DFT results

Task: estimate the SG4 result for an iodine-on-tellurium substitution (I_{Te}) in Sc7Te (space group Cmcm, orthorhombic) (1/4 substitution).
Answer: density of states within about 0.4 eV of the Fermi level 1.321 states/eV per atom

Task: estimate the r2SCAN+D3(BJ)-ATM result for neutral nitrogen in an interstitial position (N_{i}) in Mg2Rh (space group Cmcm, orthorhombic) (36 atoms per supercell).
Answer: density of states within about 0.4 eV of the Fermi level 0.284 states/eV per atom

Task: estimate the LDA result for Al6AuHf2Ni2Pt3Zr4 (space group Cm, monoclinic).
Answer: density of states within about 0.4 eV of the Fermi level 0.484 states/eV per atom

Task: estimate the r²SCAN result for neutral antisite lanthanum on the barium sublattice (La_{Ba}) (8-fold site) in Au4Ba3La (space group P4/mmm, tetragonal) (32 atoms per supercell).
Answer: density of states within about 0.4 eV of the Fermi level 0.742 states/eV per atom